{"formula": "gas-phase reaction GaCl2(OMe) → GaCl2 + OMe", "xc": "ωB97M(2)//PBE0-D3(BJ)", "remark": "not checked against measurements", "bond strength as the dissociation enthalpy at T = 298 K [kJ/mol]": 362.3}
{"formula": "aqueous cleavage of the Hf-O bond of Hf(OH)3-OZr(OH)3 (a cluster model of doped or mixed HfO2) by HF2⁻", "case": "pathway with the entering group first bound to the metal, at 1 M etchant with 3 more explicit waters", "xc": "B3LYP-D4/C-PCM", "remark": "this method missed its lab check; the metal has fewer neighbors than in many solids, so may react far more easily than its film; the metal may hold too few waters; ωB97M-V's barriers on metals are below measured ones; forms with a further bridge, which can be much lower, were left out", "free energy rise between the two structures that determine the ωB97M-V barrier (25 °C) [kJ/mol]": 51.4}
{"formula": "Al(111) with its terrace covered by 0.9 I per nm²", "case": "etch step *AlI + *I → AlI2(g) (the Al is an adatom, and takes I from the terrace), surface area of 1.10 nm² per cell", "xc": "rev-vdW-DF2//r2SCAN+rVV10", "remark": "not checked against measurements", "ΔE_rxn before desorption of the products [eV]": -0.26}
{"formula": "P42/nmc-phase ZrO₂ with 6.25% La and 3.12% Ge cation substitution, compensated by vacancies on 1.56% of the O sites", "case": "fully relaxed, single Zr₂₉La₂GeO₆₃ SQS", "xc": "PBEsol", "remark": "not checked against measurements", "tr(ε∞)/3": 5.48}
{"formula": "atomic H adsorbed on bare Rh(111)", "case": "coverage 1.01 per nm²", "xc": "rev-vdW-DF2", "shortest H(adsorbate)-Rh(surface) bond length [Å]": 1.84}
{"formula": "2H-MoS2", "sg": "P63/mmc", "case": "Si on S's site", "xc": "DD-RSH-CAM", "nearest-neighbour Si–Mo distance, charge state 0 [Å]": 2.40, "Δr(Si) from the lattice site, q = 0 [Å]": 0.03, "nearest-neighbour Si–Mo distance, charge state -1 [Å]": 2.45, "Δr(Si) from the lattice site, q = -1 [Å]": 0.09}
{"formula": "4H-SiC", "sg": "P63mc", "case": "Mn on Si's site, 4H polytype, charge +1, spin 1, on the hexagonal site of Si, about C3v symmetry, nucleus: Si with 4 C at 1.87 to 1.90 Å, 3.11 Å from the atom with the most spin, mean of 3 alike", "xc": "DD-PBE0 on HSE06 geometries", "remark": "may be spin-contaminated", "local spin population from Voronoi analysis [electrons]": 0.009}
{"formula": "monoclinic ZrO₂", "case": "La_Zr, charge +2, spin 3/2, about C1 symmetry, nucleus: O with 2 Zr at 2.06 to 2.24 Å, 1 O at 2.31 Å and 1 La at 2.37 Å, 6.0 Å from the atom with the most spin, mean of 2 alike", "xc": "r2SCAN on HSE06 geometries", "remark": "a lower, rearranged state exists", "nuclear quadrupole coupling constant of ¹⁷O [MHz]": -7.80, "local spin population from Voronoi analysis [electrons]": 0.472}
{"formula": "AlN(0001) with H₂O on one quarter of the topmost Al atoms and OH on all the others", "case": "band of the wag of OH2 bonded to Al (the lower in wavenumber of 2 such; one mode per cell), in-plane cell area of 1.0 nm²", "xc": "PBEsol", "remark": "not checked against measurements; the slab has an unscreened polarization field", "per-cell infrared absorption intensity for light polarized normal to the surface [km/mol]": 38}
{"formula": "gaseous Mo(O)H2", "case": "name: dihydridooxomolybdenum", "xc": "PBE0-D3(BJ)//ωB97X-D3(BJ)", "remark": "not checked against measurements; a ground state's spin is unsure", "adiabatic electron affinity (AEA) [eV]": 1.26, "VDE of the anion [eV]": 1.28}
{"formula": "monoclinic HfO₂(-111) hydroxylated to 2.3 bridged and 2.3 terminal OH groups/nm²", "case": "surface O atom (bonded to H and Hf, and to Hf of the adsorbate; level with the adsorbate-free surface's top heavy atom) beside intact adsorbed Hf(NEtMe)4, areal coverage of 0.76 per square nanometer", "xc": "r2SCAN on r2SCAN+rVV10 geometries", "net Bader charge of the oxygen atom in the ground state [e]": -1.28, "final-state Bader charge of O, including the core-hole charge [e]": -0.88}
{"formula": "thermal ALD of Mo on Mo(110) from MoH2Cp2, then N2H4", "case": "doses: 10 Pa for 2 s then 100 Pa for 10 s, with 5 s purges", "xc": "a mean-field microkinetic model on r2SCAN+rVV10//rev-vdW-DF2 (worse than guessing on published processes)", "remark": "this model missed its lab check; the model has no sink for the precursor's carbon, so any that stays limits growth; saturation is unsure, as dense layers rebuild the surface; no growth of Mo, with solid C favoured; that may be false, as this functional puts deposition too far uphill; not yet steady", "net areal density of Mo atoms added per cycle at 100 °C [atoms/nm²]": 0.00}
{"formula": "amorphous phase of In-Ga-Zn-O with 1:1:4 cation stoichiometry", "case": "In atom (neighbours O at 1.97, 2.11, 2.12, 2.23 and 2.26 Å; nearest metal Zn at 3.07 Å), melt-quench model no. 1, without defects", "xc": "HSE06 ΔSCF on r2SCAN geometries", "remark": "not checked against measurements; a learned potential made the glass", "ΔBE(In 3d) relative to the In mean in the defect-free film [eV]": -0.32}
{"formula": "aqueous [Ti(C2H3O3)(OH)3(H2O)]", "case": "distorted octahedral, singlet, ligand bound by 1 alcohol OH and 1 carboxyl O, protonated at coordinated alcohol O; ligand, in any protonation state: glycolate", "xc": "ωB97M-V/SMD//B3LYP-D4 with no outer waters", "E_HOMO [eV]": -10.520, "energy of the lowest unoccupied molecular orbital (which may be diffuse) [eV]": 0.492, "solvation energy ΔE_solv in implicit solvent [kJ/mol]": -186.3, "molecular dipole moment [D]": 14.25}
{"formula": "Y₂O₃ (amorphous)", "case": "reaction Y-O + H2O → Y-OH + H-O of one molecule with one Y-O bond, mean from a sample of 3 typical bonds", "xc": "r2SCAN on r2SCAN+rVV10 geometries", "remark": "the same calculation in r2SCAN+rVV10 missed its lab check on reaction energies; a learned potential made the glass; the search is unsure in glasses with a metal; many such bonds gave no path; at some sites the attacked bond doesn't fully break", "ΔEr with respect to the isolated gas molecule and the empty glass host (exothermic if < 0) [eV]": -0.59}
{"formula": "oxygen atom at a regular site near the amorphous HfO₂/amorphous InGaZn₄O₇ interface", "case": "5.5 Å into the amorphous HfO2 from interface 2, total charge +1, reaction: among the atoms of O-H, a step that breaks O-H, O-Hf, Hf-H and Hf-O and forms Ga-O, O-Hf, O-Hf, Hf-O, Hf-O, Hf-O and O-H", "xc": "r²SCAN", "remark": "one path at one site in one model; a more direct path may be much lower; not checked against measurements", "Ea,fwd [eV]": 0.37, "reverse reaction barrier [eV]": 1.70}
{"formula": "K₂SrIn₇ intermetallic", "sg": "Cmcm, No. 63", "case": "structure optimized with r2SCAN, axes chosen so that c > b > a", "xc": "HSE06 + Boltzmann transport with a constant mean free path", "remark": "the same calculation in r2SCAN missed its lab check", "low-field Hall coefficient R0 for H ∥ a at T = 295 K [×10⁻¹⁰ m³/C]": -7.35, "low-field ordinary Hall constant at 295 K for a field applied along the b direction (positive if hole-like) [×10⁻¹⁰ m³/C]": 12.6, "RH (ordinary, B → 0, B ∥ c, T = 295 K, negative if electron-like) [×10⁻¹⁰ m³/C]": 13.3, "low-field ordinary Hall constant at 295 K, averaged over field directions (positive if hole-like) [×10⁻¹⁰ m³/C]": 6.20}
{"formula": "a-SiO₂ with a surface OH coverage of 4.1 per nm²", "case": "reaction O-[C3H9Si]* + TaCl5 → O-TaCl4* + [C3H9Si]Cl at a full inhibitor layer of (dimethylamino)trimethylsilane (bound by SiMe3(NMe2) + H* → SiC3H9* + C2H7N; 2.8 per nm²), less one molecule per cell,, cell footprint 1.45 nm², gas pressure set to 10 Pa", "xc": "transition-state theory on rev-vdW-DF2//r2SCAN+rVV10", "remark": "not checked against measurements; one patch of a glass that a learned potential made; the slab has a lower form; with estimated vibrations", "log₁₀ of the net reaction rate per surface site (s⁻¹) at 250 °C, side reactions ignored": -11.5, "log₁₀ of the net reaction rate per surface site (s⁻¹) at 400 °C, side reactions ignored": -9.0, "log₁₀ of the net reaction rate per surface site (s⁻¹) at 550 °C, side reactions ignored": -7.5}
{"formula": "a-InGaZnO₄", "case": "O atom (bonded to 1 In, 1 Ga and 1 Zn; 2.70 Å from the defect) at an O vacancy holding two H (charge 0; as two H on metals; the missing O was bonded to 3 In and 1 Zn; nearest metals In at 1.8 Å, Zn at 2.0 Å, In at 2.2 Å, In at 2.6 Å and Ga at 3.5 Å)", "xc": "r²SCAN", "remark": "not checked against measurements; a learned potential made the glass; includes a lasting rearrangement of the glass; with the core hole its sign may differ", "O 1s XPS binding energy shift (initial-state approximation) referenced to the mean of all O sites in the defect-free film [eV]": -0.21, "defect-induced initial-state shift in the O 1s binding energy of the same atom [eV]": -0.14}
{"formula": "amorphous phase of In-Ga-Zn-O with 10:1:1 cation stoichiometry", "case": "In atom (with a share of the trapped electrons; neighbours O at 2.10, 2.13, 2.16 and 2.35 Å; nearest metal In at 2.83 Å; 3.87 Å from the defect) at interstitial H (charge -1; as a hydroxyl; nearest metals Ga at 2.4 Å, In at 2.8 Å, In at 3.0 Å, In at 3.1 Å and In at 3.1 Å)", "xc": "LAK ΔSCF on r2SCAN geometries", "remark": "not checked against measurements; a learned potential made the glass; metals trap two of the electrons, and in HSE06 such forms are almost never as stable as charge +1; includes a lasting rearrangement of the glass; without the cell's charged background, about 0.2 eV higher per unit of positive charge", "ΔBE(In 3d) relative to the In mean in the defect-free film [eV]": -0.16}
{"formula": "gas-phase formation of Al(SiCl₃)(CH₃)₂ and CH₄ from Al(CH₃)₃ and SiHCl₃ by silylation", "xc": "transition-state theory with Eckart tunneling on PW6B95-D3(BJ)//ωB97X-D3(BJ)", "remark": "not checked against measurements", "log10 rate constant (cm3 molecule-1 s-1, 100 °C, high-P limit)": -29.1, "log10 rate constant (cm3 molecule-1 s-1, 200 °C, high-P limit)": -26.1, "log10 rate constant (cm3 molecule-1 s-1, 300 °C, high-P limit)": -24.1, "log10 rate constant (cm3 molecule-1 s-1, 400 °C, high-P limit)": -22.6}
{"formula": "SOCl2 adsorbed on bare Co(0001)", "case": "coverage 1.19 per nm², reacted: split into S (on Co), O (on Co) and 2 × Cl (on Co), 1 S-O and 2 S-Cl bonds opened", "xc": "rev-vdW-DF2", "shortest S(adsorbate)-Co(surface) bond length [Å]": 2.17}
{"formula": "the gas-phase reaction AlFCl2 → AlFCl + Cl", "xc": "a collision-limit estimate on CCSD(T)//PBE0-D3(BJ)", "remark": "not checked against measurements", "upper-limit estimate of log10(k∞ / s⁻¹) at T = 200 °C": -36.0, "upper-limit estimate of log10(k∞ / s⁻¹) at T = 300 °C": -26.8, "upper-limit estimate of log10(k∞ / s⁻¹) at T = 400 °C": -20.3}
{"formula": "Os", "sg": "P6₃/mmc, No. 194", "case": "freestanding [2-1-10]-oriented nanowire, 2.12 nm in diameter,, 69-atom repeat unit", "xc": "PBEsol on rescaled r2SCAN geometries", "density of states at the Fermi level [states/(eV atom)]": 0.847}